Calculated properties

| Formula | Symmetry | System | measured | Method | Remark | Calculated band gap [eV] |
|---|---|---|---|---|---|---|
| Gd₄BiSbC₄ | P4/mmm, #123 | - | - | HSE06 | - | 0.00 |
| Sc₃HfN₄ | Cmmm, #65 | -1% uniaxial strain along [001] | - | PBEsol | - | 0.00 |
| Ca₂Sc₃O₆ | C2/m, #12 | - | - | HSE06 | - | 0.00 |
| VCo3Ge3Si | R3 | - | - | HSE06 | - | 0.00 |
| LaAuSe₂ | Pnnm, #58 | - | - | PBEsol | - | 1.32 |
| C20H18 | C2 | at 1.5 GPa | - | PBE0 | - | 4.40 |
| 9R-ZnS | R3m, #160 | - | ZnS (cubic, F-43m): band gap 3.8 eV (single crystal) | DSH | - | 3.94 |
| VN | I4₁md, #109 | - | VN (NaCl type, Fm-3m): band gap 0 eV (a metal, no gap) | r2SCAN0 | doubtful | 1.26 |